formula	system	method	result
w-CoO(0001) with a bridging OH density of 5.7 × 10¹⁴ cm⁻² (Co native oxide model)	reaction MoO2Cl2 → MoO2Cl* + Cl* at a full inhibitor layer of butylphosphonic acid (bound by BuPO3H2 → PC4H10O3* + H*; 2.8 per nm²), lateral cell area: 1.40 nm²	r²SCAN+rVV10	transition-state Bader charge of the reacting Co atom 1.29 e; transition-state Bader charge of the reacting O atom -1.30 e; transition-state Bader charge of the reacting Mo atom 2.62 e; transition-state Bader charge of the reacting Cl atom -0.64 e
H/Co(0001) (θ = 1 ML, fcc hollows)	reaction Mo(CO)6 → Mo(CO)5* + CO*, lateral cell area: 0.84 nm²	r²SCAN+rVV10	transition-state Bader charge of the reacting Co atom 0.48 e; transition-state Bader charge of the reacting Mo atom 1.43 e; transition-state Bader charge of the reacting C atom 0.83 e